First-principles data

With r²SCAN+rVV10, we obtain for a surface Ta atom (bonded to 5 N, and to O of the adsorbate; 0.5 Å below the adsorbate-free surface's top heavy atom; one of 2 alike) beside the adsorbed product of the step MoO2Cl2 → MoO2Cl* + Cl* on distorted form of the adsorbate-free c-TaN(100) surface (coverage = 0.65/nm2) (remark: the thin slab distorts; the surface is metastable, as it has a lower form; the program warned about the relaxation's electronic state; the product may have lower forms) a Ta-N bond length (min) of 2.16 Å, a max. Ta-N bond distance of 2.33 Å and a r(Ta_surf–O_ads) of 1.92 Å.